Calculated properties

[HSE] RbKO in P4/nmm, #129: calculated band gap = 2.64 eV